First-principles data

- the reaction Ru(chd)(CO)* → Ru(CO)* + chd* on Al/Ru-terminated RuAl(110), chd: 1,3-cyclohexadiene: rev-vdW-DF2 (remark: this method missed its lab check; the saddle has no imaginary mode on a rigid slab; close to its periodic image, so may depend on the cell's size; DFT didn't follow the whole path) activation barrier relative to the adsorbed reactant 1.11 eV
- monoclinic arsenic telluride, arsenic-site potassium, Wyckoff position 4i, 3-fold coordinated by Te, average bond length 2.67 Å: r²SCAN+rVV10 with HSE06 band edges (remark: a lower state may be missing; a further charge may be stable; this method missed its lab check) highest stable charge q 0.00 e, lowest stable charge state -2 e
- amorphous Ga-Zn oxide (Ga:Zn = 1:1), O atom (bonded to 2 Ga and 1 Zn at 1.83 to 2.03 Å) (the higher in coupling of 2 such), defect-free, quenched sample 6: LAK on r²SCAN geometries (remark: such values missed their lab check; a learned potential made the glass) ¹⁷O C_Q 4.92 MHz
- C on Ga's site with added H near the interface of Al2O3 on GaN(0001), Al₂O₃/GaN interface 1, gallium-polar (0001) orientation of the GaN, 3.3 Å into the GaN: HISS (remark: one site in one model; one charge is only metastable; the passivant doesn't stay bonded at the defect; includes a wider rearrangement of the stack; involves a charge at which the stack's own anions bond to each other; the same calculation in HSE06 missed its lab check) Et − Ev (+5/+4), GaN -0.07 eV